{"compound": "reaction dmpd* → CH3C(CH)CHC(CH2)CH3* + H* on Ru(0001)", "system": "dmpd: 2,4-dimethylpentadienyl", "method": "RPBE//rev-vdW-DF2", "ETS − EIS, with the adsorbed reactant as initial state [eV]": 0.35}